one H2O molecule on free-standing monolayer h-BN with a ten-atom hole (two fused rings) whose 8 rim atoms each carry one H, the relaxed defect's two sides differ, and one is called the upper, in its physisorption well on the upper side; r²SCAN+rVV10 (remark: the molecule can also react with the sheet); height of its centre of mass above the sheet's mid-plane: 1.10 Å; lateral distance of its centre of mass from the defect's centre: 0.14 Å; angle between the line from the molecule's O to the mean of its H and the normal that points away from the sheet: 70 degrees; Bader charge of the molecule: 0.00 e; shortest distance from the molecule's O to the sheet's H: 2.18 Å; shortest distance from the molecule's H to the sheet's H: 1.99 Å